Task: estimate the AM05 result for the Sr-Ni-Al compound SrNi2Al3 (No. 191).
Answer: ΔE_f -0.37 eV atom⁻¹

Task: estimate the HSE06 result for MnSb2O6 (P-31m).
Answer: ΔE_f -1.54 eV atom⁻¹

Q: What does r2SCAN+SOC give for the Pd-Mg-Al compound Pd4Mg3Al (No. 139)?
A: The ΔE_f is -0.78 eV atom⁻¹.

Task: estimate the GGA-PBEsol result for the molybdenum tantalum vanadium carbide MoTa2VC3 (No. 160).
Answer: ΔE_f -0.48 eV atom⁻¹

Task: estimate the HSE06 result for InAlBAs3 (No. 156).
Answer: ΔE_f -0.07 eV atom⁻¹

Q: What does HSE06 give for TiTa2Ru (Immm)?
A: The ΔE_f is -0.44 eV atom⁻¹.

Task: estimate the HSE06 result for Cu2HgSnSe2STe (No. 8).
Answer: ΔE_f -0.36 eV atom⁻¹

Task: estimate the optB86b-vdW result for Al5P2AsBi2 (No. 5) (remark: doubtful: it includes the strain energy of another functional's geometry).
Answer: ΔE_f -0.27 eV atom⁻¹